First-principles data

The reaction Ta(NMe2)5 → Ta(NMe2)4* + NMe2* (Ta(NMe2)5 = pentakis(dimethylamido)tantalum) on clean (110) facet of W (cell footprint 1.13 nm², gas pressure set to 10 Pa) was studied in transition-state theory on r2SCAN+rVV10 (remark: this method missed its lab check on sticking probabilities), where its log10 of the reverse rate constant in s⁻¹ (250 °C) equals -5.0 and its log10 of the reaction probability per collision (250 °C) equals 0.0.